According to PBE, wurtzite MgSe has a minimum optical phonon frequency ω_min at the Γ point (imaginary modes negative) of 57.53 1/cm, an average high-frequency dielectric constant of 4.658, an orientationally averaged refractive index in the long-wavelength limit of 2.158 and a ne − no of 0.027. Experimentally, MgSe (rock salt, Fm-3m) has an electronic permittivity of 5.9 and a refractive index of 2.44 (at 589 nm).